First-principles data

Crystal, Space group, Case, Functional, Remark, Ionization energy [eV]
Zn2GeSiAs4, I-4, "(001) surface, ending in half a plane of As over ZnSi, from the bulk band edges", HSE06, -, 5.53
ZnGa2SiAs4 (0 0 1) surface, I-42m, "terminated by half a layer of Ga over 2 As, from the bulk band edges", HSE06, -, 4.97
NiSn(SO4)2 (1 0 0) surface, C2/m, "terminated by half a layer of O over O, from the bulk band edges", HSE06, -, 8.59
BeCdSi2P4 (0 0 1) surface, I-4, "terminated by half a layer of CdSi over 2 P, from the bulk band edges", r²SCAN, -, 4.82
Y4CrOS6 (0 1 0) surface, Pmn21, "terminated by 2 S over Y and YO, from the bulk band edges", r²SCAN, -, 4.57
Ca3GeN3 (01-12) surface, R-3, "terminated by Ca over N, from the bulk band edges", HSE06, -, 3.33
Sm(SeO3)Cl (0 1 0) surface, Pnma, "terminated by O over SmSeOCl, from the bulk band edges", r²SCAN, 4f levels left out, 7.67
Cu3POSe3, Cm, "(001) surface, ending in half a plane of Cu over 2 Se, from the bulk band edges", r²SCAN, -, 4.33